First-principles data

ordered WTiS3.5Se0.5 (#156), +3% (0001) biaxial strain, out-of-plane dimension fixed | DFT (LDA) | density of states within about 0.4 eV of the Fermi energy: 0.331 states/eV per atom
ZrNbVN3 (#182) | MS-B86bl | density of states within about 0.4 eV of the Fermi energy: 0.396 states/eV per atom | spin polarisation near the Fermi level: -22.82 % | largest single-site spin moment (m_max): 1.221 μB